When AlHSe (#14) is calculated with r2SCAN+rVV10, the formation energy per atom is -0.56 eV per atom. When Ni2SiAs (#11) is calculated with DFT (r2SCAN), the calculated density is 6.96 g/cc, the energy relative to competing phases is 84 meV atom⁻¹, the cohesive energy (E_coh) is 4.55 eV per atom and the electronic DOS g(EF) is 0.42 per eV per atom. We ran DFT (r2SCAN) on TlIn2GaTe4 (#23) and found that its calculated density is 6.46 g/cc, its energy relative to competing phases is 57 meV atom⁻¹ and its cohesive energy (E_coh) is 2.77 eV per atom. We ran DFT (r2SCAN) on Cr5ReB4 (#38) and found that its calculated density is 8.83 g/cc, its cohesive energy (E_coh) is 5.26 eV per atom and its electronic DOS g(EF) is 0.654 per eV per atom.